Q: What does DD-RSH-CAM give for Si on F's site in rutile MgF2 [P42/mnm]?
A: The d_min(Si–F), q = 0 is 1.90 Å, the Si dopant offset from the lattice site at q = 0 is 0.85 Å, the d_min(Si–Mg), q = -1 is 2.33 Å, the Si dopant offset from the lattice site at q = -1 is 0.57 Å, the d_min(Si–Mg), q = -2 is 2.40 Å and the Si dopant offset from the lattice site at q = -2 is 1.22 Å.